[PBEsol] Co3Ni [P4/mmm]: formation energy per atom = 0.0 eV per atom